Simulation summary

GaSc$_{3}$O$_{6}$ (R$\bar{3}$), gallium on the scandium site, in the growth limit that most favours this defect; r2SCAN with HSE06 band edges (remark: further charges may be stable); ΔH$_{f}$ (E$_{F}$ = E$_{VBM}$ + E$_{g}$/2): 0.47 eV
MgCu$_{2}$SiSeS$_{3}$ (Cm), nitrogen substitutional on sulfur, 2a site (0.89, 0, 0.73), most favorable growth conditions for the defect; r2SCAN with HSE06 band edges (remark: further charges may be stable); ΔH$_{f}$ (E$_{F}$ = E$_{VBM}$ + E$_{g}$/2): 1.82 eV
Zn$_{2}$Li$_{3}$SbO$_{6}$ (C2/m), zinc vacancy, in the growth limit that most favours this defect; r2SCAN with HSE06 band edges (remark: further charges may be stable); ΔH$_{f}$ (E$_{F}$ = E$_{VBM}$ + E$_{g}$/2): 1.11 eV
Mg$_{2}$AsN$_{3}$ (Cmc2$_{1}$), nitrogen on the arsenic site, in equilibrium with the host's decomposition products; r2SCAN with HSE06 band edges; ΔH$_{f}$ (E$_{F}$ = E$_{VBM}$ + E$_{g}$/2): 5.67 eV
Al2HfO5 (Cmcm), O vacancy, site 8f at 0 0.31 0.56, in the growth that favours it most; r2SCAN with HSE06 band edges (remark: further charges may be stable); ΔH$_{f}$ (E$_{F}$ = E$_{VBM}$ + E$_{g}$/2): -1.59 eV
SnPtCa$_{2}$O$_{6}$ (P2$_{1}$/c), calcium on the platinum site, in the growth limit that most favours this defect; r2SCAN with HSE06 band edges (remark: further charges may be stable); ΔH$_{f}$ (E$_{F}$ = E$_{VBM}$ + E$_{g}$/2): 1.60 eV
Sc$_{2}$CaO$_{4}$ (Fd$\bar{3}$m), calcium vacancy, in the growth limit that most favours this defect; r2SCAN with HSE06 band edges; ΔH$_{f}$ (E$_{F}$ = E$_{VBM}$ + E$_{g}$/2): 1.58 eV
K2NiF4-type Ca$_{2}$SiO$_{4}$, calcium vacancy, in the growth limit that most favours this defect; r2SCAN with HSE06 band edges; ΔH$_{f}$ (E$_{F}$ = E$_{VBM}$ + E$_{g}$/2): -0.21 eV
Y$_{4}$GeTe$_{4}$ (C2/m), native tellurium interstitial, in the growth limit that most favours this defect; r2SCAN+rVV10 with HSE06 band edges (remark: further charges may be stable); ΔH$_{f}$ (E$_{F}$ = E$_{VBM}$ + E$_{g}$/2): 2.64 eV
Cs2TeI6 (Fm-3m), Sr on Cs's site, in equilibrium with the phases into which the crystal would decompose; r2SCAN+rVV10 with HSE06 band edges (remark: further charges may be stable); ΔH$_{f}$ (E$_{F}$ = E$_{VBM}$ + E$_{g}$/2): 1.10 eV
BaSb$_{2}$B$_{2}$O$_{7}$ (R32), fluorine substitutional on oxygen, Wyckoff position 3b at (0, 0, 0.5), most favourable chemical potential limit for the defect; r2SCAN with HSE06 band edges (remark: further charges may be stable); ΔH$_{f}$ (E$_{F}$ = E$_{VBM}$ + E$_{g}$/2): 0.53 eV
Bi2MgO6 (P42/mnm), F on O's site, site 8j at 0.31 0.31 0.33, in equilibrium with the phases into which the crystal would decompose; r2SCAN with HSE06 band edges (remark: further charges may be stable); ΔH$_{f}$ (E$_{F}$ = E$_{VBM}$ + E$_{g}$/2): -0.32 eV
wurtzite MgTe, nitrogen substitutional on tellurium, in the growth limit that most favours this defect; r2SCAN+rVV10 with HSE06 band edges; ΔH$_{f}$ (E$_{F}$ = E$_{VBM}$ + E$_{g}$/2): 1.38 eV
MgCsH$_{3}$ (R$\bar{3}$m), zinc substitutional on magnesium, 3b position, fractional coordinates 0, 0, 0.5, equilibrated with the material's decomposition products; r2SCAN with HSE06 band edges; ΔH$_{f}$ (E$_{F}$ = E$_{VBM}$ + E$_{g}$/2): 1.30 eV
CaGe2O5 (Pbam), Al on Ge's site, site 4e at 0 0 0.25, in the growth that favours it most; r2SCAN with HSE06 band edges (remark: further charges may be stable); ΔH$_{f}$ (E$_{F}$ = E$_{VBM}$ + E$_{g}$/2): 0.89 eV
CuSCN (P63mc), Cl on S's site, in equilibrium with the phases into which the crystal would decompose; r2SCAN with HSE06 band edges; ΔH$_{f}$ (E$_{F}$ = E$_{VBM}$ + E$_{g}$/2): 0.55 eV